Computed values

MgSn2GeO4 (Pm) was studied in r2SCAN+rVV10, where its volume equals 16 Å³ per atom.
tetragonal tungsten(VI) oxide(100) (P4/ncc) (13.2 Å thick film) was studied in PET-OMat-S (machine-learned potential), where its surface energy equals 0.9 J/m².
InAu3O2 (R-3m) was studied in SevenNet-l3i5 (machine-learned potential), where its formation energy equals -0.2 eV per atom.
Within r2SCAN, KAgBr2(10-10) (P-3m1) (3.7 Å thick film) is found to have a surface energy of 0.2 J/m².
Within PBEsol, NiTeSe(11-20) (P3m1) (7.4 Å thick film) is found to have a density of states within about 0.2 eV of the Fermi level of 0.636 states/eV per atom.
Within PBEsol, In3PSb2(010) (Imm2) (13.4 Å thick film) is found to have a calculated band gap of 0.3 eV.
Within r2SCAN, the Mo(Ta) defect (site 3 of 3) in ordered Ta0.5Nb0.5N (P3m1) (11.1% Mo doping) is found to have a density of states within about 0.4 eV of the Fermi level of 0.145 states/eV per atom.
Experimentally, Pt2Si (I4/mmm) has a work function of 5.6 eV (approximate mid-value of reported values). diplatinum silicide(100) (I4/mmm) (5.9 Å thick film) was studied in PBE, where its work function equals 5.1 eV.